Simulation summary

| Crystal | Symmetry | System | Theory | Elastic strain energy [meV/atom] | Mean in-plane stress σ∥ (positive = tensile) [GPa] |
|---|---|---|---|---|---|
| 3C-metallic silver | - | (110)-plane biaxial strain: +1.5% | EAM (force field) | 4.138 | 2.542 |
| monoclinic Cu2SiS3 | Cc | +1.5% biaxial strain in the (001) plane | PBEsol | 4.273 | 2.644 |